Simulation summary

Compound & Space group & Functional & Frequency of the lowest Γ-point optical mode (negative values denote imaginary frequencies) [cm⁻¹] \\
\hline
SbInS$_{2}$ & P$\bar{6}$m2 & DFT-PBEsol & -38.87 \\